alpha-quartz O2Si (space group P3221), defect pair of a missing oxygen atom and aluminum on the silicon site, charge +1
functional: DFT-r2SCAN
q_Bader(O) for one atom 5.1 Å from the defect center: -1.62 e
⟨q_Bader⟩ over 3 Si atoms at 5.2 Å from the defect centre: 3.22 e
q_Bader(O) for one atom 6.6 Å from the defect center: -1.61 e